Simulation summary

Task: estimate the DFT (r2SCAN) result for monoclinic Ba₃Pd₄In₂ (#12).
Answer: minimum Pd–In interatomic distance 2.75 Å and minimum Ba–Pd interatomic distance 3.16 Å

Q: What does DFT (r2SCAN) give for tetragonal Ca₂Rh₃PtGe₄ (#115)?
A: The minimum Rh–Ge interatomic distance is 2.44 Å, the minimum Pt–Ge interatomic distance is 2.51 Å and the minimum Ca–Rh interatomic distance is 3.19 Å.

Task: estimate the DFT (r2SCAN) result for monoclinic Fr₂TaF₇ (#15).
Answer: minimum Ta–F interatomic distance 1.95 Å and minimum Fr–F interatomic distance 2.98 Å

Q: What does r²SCAN+rVV10 give for CsGdHgTe3 (Cmcm)?
A: The minimum Hg–Te interatomic distance is 2.79 Å, the minimum Gd–Te interatomic distance is 3.14 Å and the minimum Cs–Te interatomic distance is 3.82 Å.

Q: What does DFT (r2SCAN) give for tetragonal MgTiNb (#129)?
A: The minimum Ti–Nb interatomic distance is 2.79 Å and the minimum Mg–Ti interatomic distance is 3.06 Å.

Q: What does r²SCAN+rVV10 give for C14H11N2NdO11 (P-1)?
A: The minimum H–O interatomic distance is 0.97 Å, the minimum H–C interatomic distance is 1.08 Å, the minimum C–O interatomic distance is 1.22 Å, the minimum N–C interatomic distance is 1.33 Å, the C–C nearest-neighbor distance is 1.38 Å and the minimum Nd–O interatomic distance is 2.42 Å.

Task: estimate the r²SCAN+rVV10 result for monoclinic CdZn₂PBr₃ (#6).
Answer: minimum Zn–P interatomic distance 2.27 Å, minimum Zn–Br interatomic distance 2.42 Å and minimum Cd–P interatomic distance 2.46 Å

Task: estimate the r²SCAN+rVV10 result for monoclinic Ba₆Te₃SeI₂ (#12).
Answer: minimum Ba–Se interatomic distance 3.34 Å, minimum Ba–Te interatomic distance 3.38 Å and minimum Ba–I interatomic distance 3.53 Å

Q: What does DFT (r2SCAN) give for tetragonal Ni₁₄GeSb (#123)?
A: The Ni–Ni nearest-neighbor distance is 2.43 Å, the minimum Ni–Ge interatomic distance is 2.52 Å and the minimum Ni–Sb interatomic distance is 2.52 Å.

Q: What does DFT (r2SCAN) give for hexagonal ZrTaGaC (#187)?
A: The minimum Ta–C interatomic distance is 2.19 Å, the minimum Zr–C interatomic distance is 2.28 Å, the minimum Ta–Ga interatomic distance is 2.81 Å and the minimum Zr–Ga interatomic distance is 2.94 Å.

Task: estimate the DFT (r2SCAN) result for tetragonal Mg₄PdAl (#97).
Answer: minimum Pd–Al interatomic distance 2.59 Å and minimum Mg–Pd interatomic distance 2.84 Å

Q: What does DFT (r2SCAN) give for rhombohedral Al₂Hf₅N₃ (#166)?
A: The minimum Hf–N interatomic distance is 2.24 Å and the minimum Al–Hf interatomic distance is 2.91 Å.

Task: estimate the r²SCAN+rVV10 result for triclinic KHg₂RhCl₈ (#2).
Answer: minimum Rh–Cl interatomic distance 2.32 Å, minimum Hg–Cl interatomic distance 2.42 Å and minimum K–Cl interatomic distance 3.15 Å

Q: What does DFT (r2SCAN) give for cubic MgZrRh₂ (#225)?
A: The minimum Mg–Rh interatomic distance is 2.76 Å and the minimum Zr–Rh interatomic distance is 2.76 Å.

Task: estimate the DFT (r2SCAN) result for tetragonal ScGa₂ (#141).
Answer: Ga–Ga nearest-neighbor distance 2.75 Å and minimum Sc–Ga interatomic distance 2.79 Å

Q: What does r²SCAN+rVV10 give for monoclinic C₁₃H₂₀Cl₂N₂Ru (#9)?
A: The minimum Ru–Cl interatomic distance is 2.40 Å.